α-cristobalite SiO2(101) surface with 4.9 single silanol groups per nm², loss peak (mostly the O-H stretch of weakly hydrogen-bonded OH bonded to Si; the lower in wavenumber of 2 such) in the infrared difference spectrum (after less before, reacting groups only, field normal to the surface, 20 cm-1 line width) of the step O-H* + SiMe3Cl → O-SiMe2Cl* + CH4, 1.6 nm² supercell / r2SCAN+rVV10 (remark: such values missed their lab check in r2SCAN+rVV10; the product may have lower forms) / harmonic wavenumber 3692 cm-1